Computed values

DFT-r2SCAN run on Al3LaO6 in C2/c, No. 15 finished: electron effective mass mn* (density of states) = 0.48 m₀, Nc at 300 K = 8.4e+18 cm⁻³, energy distance from the lowest conduction band to the next = 0.81 eV, hole effective mass mh* = 3.0 m₀, hole density-of-states effective mass = 3.3 m₀, Nv at 300 K = 1.5e+20 cm⁻³